Formula  Symmetry  Case  observed  Theory  Result
MoLa6O12  R-3, #148  -  -  PBEsol  lowest zone-centre optic mode frequency (negative when imaginary) 83.98 cm⁻¹; average high-frequency dielectric constant 5.049; orientationally averaged refractive index in the long-wavelength limit 2.247; n_e − n_o -0.080
AuCa2As  Fm-3m, #225  -  -  WC  lowest zone-centre optic mode frequency (negative when imaginary) 67.87 cm⁻¹
MoTiS3Se  P3m1, #156  [11-20] axis strained by +2.25%, remaining dimensions unchanged  -  r2SCAN+D3(BJ)  lowest zone-centre optic mode frequency (negative when imaginary) 27.99 cm⁻¹
ordered Zr0.5Ti0.5Se2  P2/m, #10  ε_[010] = -2%, uniaxial  -  rVV10  lowest zone-centre optic mode frequency (negative when imaginary) -87.10 cm⁻¹
AlGaBP3  Imm2, #44  -  -  HSE06  lowest zone-centre optic mode frequency (negative when imaginary) 116.6 cm⁻¹
Al2Zr2Sc4ON  I4/mmm, #139  -  -  r2SCAN  lowest zone-centre optic mode frequency (negative when imaginary) 93.97 cm⁻¹
GaYSe2  R-3m, #166  -  -  PET-OMat-S (machine-learned potential)  lowest zone-centre optic mode frequency (negative when imaginary) 55.37 cm⁻¹
Zn2Pt2LaMg  P-3m1, #164  -  -  PBEsol  lowest zone-centre optic mode frequency (negative when imaginary) 62.09 cm⁻¹
geikielite (magnesium titanate)  R-3, #148  -  thermal conductivity 6.7 W/(m K) (ceramic, 298 K, 1.7% porosity), thermal conductivity 7.53 W/(m K) (commercial dielectric ceramic grade)  PBEsol  lowest zone-centre optic mode frequency (negative when imaginary) 223.5 cm⁻¹; directionally averaged lattice thermal conductivity κ_L at 300 K 11.11 W/m-K; lattice thermal conductivity κ_⊥ (normal to c) at 300 K 11.53 W/m-K; lattice contribution to the c-axis thermal conductivity at 300 K 10.27 W/m-K; mean κ_lat of the monoisotopic crystal at T = 300 K 11.21 W/m-K
Mn2Ta  I4/mmm, #139  -  -  r2SCAN  lowest zone-centre optic mode frequency (negative when imaginary) 132.1 cm⁻¹
ordered TaAl1.5In0.5  Fmmm, #69  -  -  PBEsol  lowest zone-centre optic mode frequency (negative when imaginary) 32.43 cm⁻¹
WHfVC3  P-3m1, #164  -  -  PBEsol  lowest zone-centre optic mode frequency (negative when imaginary) 75.69 cm⁻¹
ZnAuAgGeTe4  I-4, #82  at the lattice parameters of AgAuCdGeTe4  -  r2SCAN  lowest zone-centre optic mode frequency (negative when imaginary) 23.48 cm⁻¹
Ga2CuCaSi  Imm2, #44  -  -  PET-OMat-S (machine-learned potential)  lowest zone-centre optic mode frequency (negative when imaginary) 53.12 cm⁻¹
Pt8Hf  I4/mmm, #139  -  -  GFN1-xTB (tight binding)  lowest zone-centre optic mode frequency (negative when imaginary) 61.28 cm⁻¹
InCoSc2  P4/mmm, #123  -1% equibiaxial strain in (100)  -  HISS  lowest zone-centre optic mode frequency (negative when imaginary) 127.9 cm⁻¹
Y2Zn2Te  P-6m2  -  -  PBEsol  lowest zone-centre optic mode frequency (negative when imaginary) 98.08 cm⁻¹; phonon-limited basal-plane resistivity at 300 K 46.23 micro-ohm cm; phonon-limited resistivity along the c axis at 300 K 97.30 micro-ohm cm; λ_e-ph 0.316; average distance an electron travels between collisions at 300 K 6.003 nm
Ni2AlRu3  P3m1, #156  -  -  HSE06  lowest zone-centre optic mode frequency (negative when imaginary) 83.35 cm⁻¹
Cd2Pb2S3Se  R-3m, #166  +3.6% shear deformation between [1-100] and [0001]  -  PBEsol  lowest zone-centre optic mode frequency (negative when imaginary) 44.75 cm⁻¹
Li2AgCl3  Immm  -  -  HSE06  lowest zone-centre optic mode frequency (negative when imaginary) -91.80 cm⁻¹
Ga3AgAs2Te2  P-4m2, #115  -  -  BLYP  lowest zone-centre optic mode frequency (negative when imaginary) 31.40 cm⁻¹
Fe2BaC2  I4/mmm, #139  +3% biaxial strain parallel to (001), zero out-of-plane strain  -  SOGGA  lowest zone-centre optic mode frequency (negative when imaginary) 85.32 cm⁻¹
IrCuPt4  I422  -  -  PBEsol  lowest zone-centre optic mode frequency (negative when imaginary) -31.01 cm⁻¹
InSc3YN5  Imm2, #44  -  -  r2SCAN  lowest zone-centre optic mode frequency (negative when imaginary) 104.2 cm⁻¹; directionally averaged lattice thermal conductivity κ_L at 300 K 9.107 W/m-K; mean κ_lat of the monoisotopic crystal at T = 300 K 9.110 W/m-K